Within r2SCAN, tetragonal KLaSn2O6 (space group P4/mmm, #123) (started as Cm) is found to have an E_f of -2.37 eV/atom.
monoclinic Cs2HgBr4 (space group P21, #4) was studied in LDA (remark: doubtful: it includes the strain energy of another functional's geometry), where its E_f equals -1.52 eV/atom.